Simulation summary

BaB2PbO6 (space group R-3), N substituting for O, 1 in 24 by SevenNet-l3i5+D3(BJ) (machine-learned potential) → substitution energy 4.65 eV
Sr2NiH5 (space group I4mm), neutral Sr interstitial, 32-atom cell by DFT (r2SCAN) → largest shift of a host atom 0.309 Å
CaHfN2 (space group No. 166) by hybrid DFT (HSE06) → calculated widest gap near the Fermi level 1.455 eV, calculated gap between filled and empty levels 1.455 eV
CuIn4MnSe8 (space group No. 160), neutral missing In atom (4-fold site), 28-atom host supercell by DFT (LDA) → density of states within about 0.4 eV of the Fermi level 0.484 states/eV per atom, spin polarisation near the Fermi level 12.02 %, net spin moment of the cell 6.031 μB, largest spin moment on one atom 3.276 μB
MnRu4Ge3 (space group No. 139) by DFT-PBEsol → lattice constant a 4.220 Å, lattice constant c 11.93 Å
CdZnS2 (space group No. 156) by DFT-PBEsol → lattice constant a 3.938 Å, lattice constant c 6.531 Å, density 4.580 g/cm³, mean distance to the nearest neighbour 2.373 Å, mean distance from Cd to its 4 nearest neighbours 2.492 Å
A15 Fe(001) surface (space group No. 223), 9.4 Å thick by hybrid DFT (HSE06) → calculated band gap 0.00 eV; vs measured: bulk Fe (Im-3m): band gap 0 eV (a metal, no gap)
Nb5BSi3 (space group No. 193), substitutional Al impurity at the B site, on 1 of 4 sublattice sites by OFR2 → density of states within about 0.4 eV of the Fermi level 0.462 states/eV per atom
ZrAgAl(10-10) surface (space group No. 189), 11.7 Å thick by DFT (r2SCAN) → mean distance to the nearest neighbour 2.671 Å, distance between the film's outermost nuclei 10.21 Å, shortest distance between two atoms 2.575 Å
Sc5PtAu4(101) surface (space group No. 123), 6.6 Å thick by r2SCAN+SOC → calculated band gap 0.00 eV
In4SSe2Te3 (space group No. 8), substitutional Sb impurity at the Te site (site 1 of 3), on 1 of 9 sublattice sites by PET-OMat-S (machine-learned potential) (remark: doubtful: it includes the strain energy of another functional's geometry) → substitution energy 0.95 eV
NbW2MoS8 (space group No. 25) by r2SCAN-L → density of states within about 0.4 eV of the Fermi level 0.300 states/eV per atom